formula  symmetry  system  theory  WF [eV]
GeHfTi(10-10) slab  P-62m  6.1-Å-thick slab  DFT (PBEsol)  4.00
ZrAu3  Pmmn  (100) surface, 12.0 Å film  HSE06 hybrid DFT  4.67
AlLaMgNi  -  (110)-oriented film, film thickness ~8 Å, plane indexed on the ordered lattice  r2SCAN meta-GGA  4.05
BaPtGa  P4/nmm  (100) surface, 9.3 Å film  HSE06 hybrid DFT  2.78
Ge2Ti3(100) slab  P4/mbm  13.5-Å-thick slab  r2SCAN meta-GGA  3.91
GaGe2Ir(110) slab  Cmcm  7.1-Å-thick slab  r2SCAN meta-GGA  4.49
N4NbTi4(100) slab  I4/m  13.3-Å-thick slab  r2SCAN+rVV10  2.93
Co3Ni2Pt(100) slab  C2/m  11.4-Å-thick slab  DFT (PBEsol)  4.57